First-principles data

the reaction CHCHCHCHCH* → CHCHCHCH* + CH* on Al-terminated Ni2Al3(10-11); r2SCAN+rVV10//rev-vdW-DF2 (remark: not checked against measurements); ΔE_rxn (species adsorbed separately) -0.75 eV
amorphous-phase As2Se3, reaction As-As + HCl → As-Cl + H-As of one molecule with one As-As bond, one 2.55 Å As–As bond picked for a low transition state, attacked As bonded to 2 Se and 1 As, leaving As bonded to 1 Se and 2 As at 85° and 101° to the bond; r2SCAN+rVV10 (remark: this method missed its lab check on reaction energies; a learned potential made the glass); overall reaction energy from the free gas molecule and guest-free glass to the product (negative if downhill) 0.03 eV
splitting of an adsorbed SiH2SiH2 molecule into 2 SiH2 adspecies on Si/Ti-terminated Ti5Si3(0001); RPBE//rev-vdW-DF2 (remark: not checked against measurements; the program warned about an electronic state); ΔE_rxn (species adsorbed separately) -0.36 eV
CHCN* → CH* + CN* on the Ni/Si-terminated NiSi(010) surface (b < a < c); RPBE//rev-vdW-DF2 (remark: not checked against measurements); ΔE_rxn (species adsorbed separately) -0.09 eV
NiAl(110) with 4.3 Br per nm² on its terrace, etch step *NiBr + *Br → NiBr2(g) (the Ni is an adatom, and takes Br from the terrace), 0.92 nm² cell; r2SCAN+rVV10 (remark: not checked against measurements; the open-shell product is less sure); reaction energy to the separated products 2.81 eV; desorption energy of the gaseous product from its lowest adsorbed form found 3.05 eV
hydroxylated bixbyite In2O3(111) with 3.4 bridging OH/nm², reaction O-InMe2* + OH → O-InMe(OH)* + Me (ligand's substitution by a radical; following O-H* + InMe3 → O-InMe2* + CH4; the grafted In is bonded to one O and one OH of the surface), surface cell area 1.78 nm²; r2SCAN+rVV10 (remark: not checked against measurements; other bonds change too); ΔE_rxn from the separated reactants to the separated products -1.33 eV; desorption energy of the volatile product 0.21 eV
reaction TiCp2(NH)* → TiCp(NH)* + (Cp)* on N/Ti-terminated TiN(100); r2SCAN+rVV10//rev-vdW-DF2 (remark: this method puts whole depositions too far uphill); ΔE_rxn (species adsorbed separately) 0.08 eV
OH-terminated α-cristobalite SiO2(101), 4.9 single SiOH/nm², reaction O-Ni(iPr-amd)* + H2 → O-NiH* + HiPr-amd (co-reactant's ligand exchange; following O-H* + Ni(iPr-amd)2 → O-Ni(iPr-amd)* + HiPr-amd; the grafted Ni is bonded to one O and one OH of the surface; iPr-amd = N,N'-diisopropylacetamidinato), surface cell area 1.63 nm²; ωB97M-V//r2SCAN+rVV10 (remark: not checked against measurements; the reference surface isn't in its lowest form; the reference surface relaxed to a lower form); ΔE_rxn from the separated reactants to the separated products 1.23 eV; ΔE_rxn from the separated reactants to the adsorbed products, prior to desorption -0.42 eV; desorption energy of the volatile product 1.65 eV
the reaction P(CH3)3* → P(CH3)2* + CH3* on Al/Cu-terminated θ-CuAl2(101); r2SCAN+rVV10//rev-vdW-DF2 (remark: not checked against measurements); ΔE_rxn (species adsorbed separately) -0.16 eV
BF3* → BF2* + F* on Pt(111); optB88-vdW//rev-vdW-DF2 (remark: not checked against measurements); ΔE_rxn (species adsorbed separately) 1.30 eV
the reaction Rh(acac)* + O* → Rh(CH3C(O)CHC(CH2)O)* + OH* on Rh(100), acac: acetylacetonate; optB88-vdW//rev-vdW-DF2 (remark: this method puts whole depositions too far uphill); ΔE_rxn (species adsorbed separately) -0.40 eV
formation of Ru(CO)3* and CH2C(CH)CH2* from Ru(CH2C(CH)CH2)(CO)3* on RuAl(110) terminated by both Al and Ru atoms; rev-vdW-DF2 (remark: this method puts whole depositions too far uphill; a ligand is bound by another atom than usual); ΔE_rxn (species adsorbed separately) 0.38 eV
bare (1-102)-oriented α-Al2O3 surface, etch step PF3(g) → F (on 1 Al) + PF2 (on 2 Al and 1 O) (PF3 breaking its P-F bond), 1.22 nm² supercell; HSE06-D3(BJ)//r2SCAN+rVV10 (remark: not checked against measurements); product energy relative to the separated reactants -2.05 eV
β-Si3N4(0001) with 6.0 NH2 and 6.0 NH per nm², etch step (*N)2(*NH)SiBr + HCl(g) → (*N)2(*NH)SiCl + HBr(g) (HCl replacing Br), 1.50 nm² cell; RPBE//r2SCAN+rVV10 (remark: not checked against measurements); ΔE (separated reactants → separated products) -0.07 eV
the reaction NH3* → NH2* + H* on Ir(211) precovered with 1.6 (EtCp) per nm², 1.82 nm² cell; RPBE//rev-vdW-DF2 (remark: not checked against measurements); ΔE_rxn (species adsorbed separately) -0.68 eV
reaction Ti(CH3CH(CH3)O)3(CH3C(CH3)O)* → Ti(CH3CH(CH3)O)3* + CH3C(CH3)O* on Si/Ti-terminated C54-TiSi2(131) (axes a < b < c); RPBE//rev-vdW-DF2 (remark: this method puts whole depositions too far uphill); ΔE_rxn (species adsorbed separately) -1.87 eV